Simulation summary

gas-phase dissociative electron attachment e⁻ + cyclopentanone → C5H7O (SMILES O=C1[CH]CCC1) + H⁻ / r²SCAN-D4//ωB97X-D3(BJ) (remark: not checked against measurements) / thermochemical threshold energy at 0 K: 2.94 eV
additional rhenium atom in the amorphous Ti42C17N41 matrix, relaxed from the largest voids, mean over sites / PBEsol on r²SCAN geometries (remark: the same calculation in r2SCAN missed its lab check; a learned potential made the glass; single hops understate the barrier to diffusion) / barrier of the easiest single hop: 1.12 eV / solution energy at the easiest hop's saddle (against bulk Re): 1.91 eV
removal of NH2 from gaseous CoCl2(NH2) to leave CoCl2 / B2GP-PLYP-D3(BJ)//ωB97X-D3(BJ) (remark: not checked against measurements; an electronic state is unsure) / bond dissociation energy at 0 K: 1.01 eV
LiPdIn2 (Fm-3m), r2SCAN structure / r²SCAN + Boltzmann transport with a constant relaxation time (remark: this method missed its lab check on Hall coefficients for a constant mean free path) / ordinary weak-field Hall coefficient at 295 K (negative if electron-like): 1.70 ×10⁻¹⁰ m³/C
WOCl3(OH2) + Cl⁺ dissociation channel of isolated WOCl4(OH2)⁺ / ωB97M-V//ωB97X-D3(BJ) (remark: not checked against measurements) / dissociation energy at 0 K: 5.47 eV
Zr (P63/mmc), slip by 1/3[1-100] on (0001), under 3% compressive strain along the plane's normal, counting the work against that constant stress / PBEsol on r²SCAN geometries (remark: not checked against measurements) / unstable stacking fault energy (relaxed only along the normal): 249 mJ/m² / fault energy after the whole slip (relaxed only along the normal): 199 mJ/m²
AlN, layered hexagonal, buckling suppressed by constraint, La dopant on 16.7% of cation sites, clamped to the wurtzite phase's (0001) plane at +2% biaxial strain, one quasi-random Al40La8N48 cell / r2SCAN (remark: not checked against measurements) / lattice constant a: 3.316 Å / lattice constant c: 4.899 Å
Si–Ge bond cleavage in SiH(GeH3)(SiH3)-GeH3 (a cluster model of SiGe) by F⁻ in aqueous solution, 3 further explicit waters, etchant at 1 mol/L, associative path / r²SCAN-D4/SMD//B3LYP-D4 (remark: this method missed its lab check; no saddle was found, so a constrained structure stands in for it) / Gibbs energy of the second transition state relative to the separated reactants (Si-Ge breaks, 25 °C): 86.2 kJ/mol
(110) ZnF2, ligand transfer F* + Hhfac → hfac* + HF, which hands hfac to a top Zn atom (originally bonded to 5 F), 1.65 nm² cell / r²SCAN+rVV10 (remark: not checked against measurements) / adsorption energy before reaction (negative if bound): -1.46 eV / reaction energy (from the separated reactants to the separated products, in the surface's lowest form found): -0.64 eV
lone Cu adatom on Cu(111) strained biaxially by −3% / transition-state theory on r²SCAN+rVV10 (remark: not checked against measurements; only a scale, as the barrier is under 3 kT) / rate per path of hopping in the easiest direction (25 °C): 3.9e+11 s⁻¹ / rate per path of hopping in the easiest direction (100 °C): 5.4e+11 s⁻¹ / rate per path of hopping in the easiest direction (250 °C): 7.7e+11 s⁻¹ / rate per path of hopping in the easiest direction (400 °C): 9.5e+11 s⁻¹
amorphous InGaZnO4 generated with a cooling rate of 3 K/ps, O atom (bonded to 1 In, 2 Ga and 1 Zn; to 1 In, 1 Ga and 1 Zn without the defect; 2.48 Å from the defect) at an O vacancy holding two H (charge 0; as two H on metals; the missing O was bonded to 3 Ga; nearest metals Ga at 1.6 Å, Ga at 2.1 Å, Ga at 2.8 Å, Ga at 2.9 Å and Zn at 3.3 Å) / LAK on r²SCAN geometries (remark: such values missed their lab check; a learned potential made the glass; includes a lasting rearrangement of the glass) / quadrupole coupling C_Q of ¹⁷O: 3.67 MHz
CH2CHCHCH2 overlayer on Ru(10-15), 1.35 nm² cell / rev-vdW-DF2 (remark: at best metastable in rev-vdW-DF2; a forced packing, past saturation) / mean adsorption energy per adsorbate (negative if bound) (5.2 per nm²): -1.22 eV
α-quartz SiO2(0001) with 9.7 geminal silanols per nm², Cl atom (bonded to Zr; one of 4 alike) of intact adsorbed ZrCl4, coverage 0.70 per nm² / PBEsol ΔSCF on r²SCAN+rVV10 geometries (remark: its lab check passed, but had no case like this) / core-level Cl 2p3/2 binding energy (from the vacuum level of the adsorbate-free surface, calibrated to one measured line): 204.18 eV
overall reaction CoH(PF3)4(g) + (1/3) Si3H8(g) = CoSi(s) + 4 PF3(g) + (11/6) H2(g) / optB88-vdW//rev-vdW-DF2 (remark: this method missed its lab check, putting depositions too far uphill) / electronic reaction energy: 0.82 eV / reaction free energy with each gas at 1 bar (200 °C): -2.56 eV / reaction free energy with each gas at 1 bar (300 °C): -3.19 eV / reaction free energy with each gas at 1 bar (400 °C): -3.82 eV
neutral Ne atom interacting with a neutral Br atom in vacuum, lowest electronic state found, spin-unrestricted / scalar-relativistic r²SCAN / net number of unpaired spins (0.45 Å apart): 1 / net number of unpaired spins (0.5 Å apart): 1 / net number of unpaired spins (0.6 Å apart): 1 / net number of unpaired spins (0.7 Å apart): 1 / net number of unpaired spins (0.8 Å apart): 1 / net number of unpaired spins (0.9 Å apart): 1
CH4 on the clean bixbyite In2O3(111) surface, coverage 0.56 per nm², intact / HSE06-D3//r²SCAN+rVV10 / adsorption energy (negative if bound): -0.31 eV
gas-phase dissociation Si(CH2SiMe3)Cl3⁻ → Si(CH2SiMe3)Cl2⁻ + Cl / ωB97M-V//ωB97X-D3(BJ) (remark: not checked against measurements) / dissociation energy at 0 K: 2.82 eV
interstitial molecular O2 in amorphous In-Ga-Zn-O with In:Ga:Zn of 1:1:2, mean over sites beside voids / DD-PBE0 (remark: a learned potential made the glass; not checked against measurements, and a related check on crystals missed) / effective correlation energy U: 0.06 eV
aqueous Si-Ge scission with HF2⁻ as the etching species (Si(GeH3)2(OH)-GeH3 cluster for SiGe), 3 further explicit waters, etchant at 1 mol/L, associative path / LC-ωPBE-D3(BJ)/SMD//B3LYP-D4 (remark: this method missed its lab check) / Gibbs energy of the product complex relative to the separated reactants (25 °C): -59.9 kJ/mol
amorphous Si2N2O (1.7 NH2/nm², 3.4 OH/nm², 3.4 NH/nm²), reaction O-H* + HfCl4 → O-HfCl3* + HCl at a full inhibitor layer of (dimethylamino)trimethylsilane (bound by SiMe3(NMe2) + H* → SiC3H9* + C2H7N; 2.5 per nm²), less one molecule per cell,, 1.18 nm² cell / HSE06-D3(BJ)//r²SCAN+rVV10 (remark: not checked against measurements; its edge-sharing tetrahedra may be unusually reactive; one patch of a glass that a learned potential made; the slab has a lower form) / reaction energy (from the separated reactants to the adsorbed products): -0.74 eV / reaction energy (from the separated reactants to the separated products): -0.54 eV
Al2Ca (Fd-3m), interstitial N / r²SCAN + defect scattering theory (remark: not checked against measurements) / residual resistivity in the dilute limit: 16.1 μΩ cm per at.%
monolayer of SnTe isostructural with SnS, in a form with the polar displacement along the diagonal, on its own relaxed lattice / r²SCAN+rVV10 (remark: not checked against measurements) / energy relative to the polar form: 3.05 meV per 4-atom cell
amorphous InGaZnO_x (In/Ga/Zn molar ratio 5/1/3), O atom (bonded to 1 In, 1 Ga and 2 Zn; to 1 In, 1 Ga and 1 Zn without the defect; 2.48 Å from the defect) at interstitial H (charge -1; as H on metal; nearest metals Zn at 1.7 Å, Ga at 1.7 Å, Zn at 2.8 Å, Zn at 2.9 Å and Ga at 3.1 Å) / HSE06 on r²SCAN geometries (remark: such values missed their lab check; a learned potential made the glass; usually not the lowest form at this charge; includes a lasting rearrangement of the glass) / quadrupole coupling C_Q of ¹⁷O: -4.25 MHz
gas-phase ion-pair formation e⁻ + MoF5(NHMe) → MoF4(NHMe)⁺ + F⁻ + e⁻ / ωB97M-V//ωB97X-D3(BJ) (remark: not checked against measurements) / thermochemical threshold energy at 0 K: 9.01 eV